DFT results

Crystal & Space group & System & Functional & Remark & Result \\
\hline
LiOsO₄ & C2/m, #12 & compare: mixture & BEEF-vdW against the same mixture & relaxed again to a volume 10% larger than its try's & energy in BEEF-vdW above the mixture of its competing phases 81 meV per atom \\
Rb₂LiFeF₆ & Fm3̄m, #225 & - & r2SCAN & - & net magnetic moment 0.00 μB per atom \\